## La3NSe2 in C2/c, #15
r²SCAN+rVV10 results
reflectance at 450 nm: 20 %
reflectance at 550 nm: 12 %
reflectance at 633 nm: 10 %
reflectance at 650 nm: 12 %

## La5SrN6 in C2/m, #12
DFT-r2SCAN results
rigidity modulus: 32.6 GPa
tensile modulus: 89.3 GPa
Poisson's ratio (μ): 0.37
D_calc: 6.48 g/cm3
bulk modulus (K): 113 GPa
A^U: 7.5

## AcCuIO6 in C2
r²SCAN shifted to the HSE06 gap results
absorption threshold for vertical transitions at α = 1 μm⁻¹: 3.50 eV
calculated absorption onset relative to the band gap: 0.00 eV
absorption threshold for vertical transitions at α = 10 μm⁻¹: 3.54 eV
589 nm absorption coefficient due to k-conserving transitions: 0.00 per μm
ideal solar cell efficiency η (thickness L = 0.5 μm, direct absorption): 1.1 %

## In2GaNpCl6 in R3
r²SCAN+U results
6d-projected electron count per Np site in the occupied bands: 1.6
5f-projected electron count per Np site in the occupied bands: 4.2
band center ε_5f − E_VBM of occupied Np states: -0.31 eV
3p-projected electron count per Cl site in the occupied bands: 5.4
band center ε_3p − E_VBM of occupied Cl states: -3.23 eV

## Ru3Sc2Si in P63/mmc, #194
DFT-r2SCAN results
calculated electronic band gap: 0.00 eV

## Ga2MgY in P4/mmm, #123
DFT-r2SCAN results
mean Y Bader volume: 16.6 Å3
mean Mg Bader volume: 7.5 Å3
mean Ga Bader volume: 28.5 Å3

## CuNa4TeO6 in C2/c, #15
DFT-r2SCAN results
me* (9° from c*): 3.9 m_0
electron mass 9° off the a-axis: 9.2 m_0

## SnTiSr2O6 in C2/m, #12
DFT-r2SCAN results
electron effective mass m*: 1.80 m_0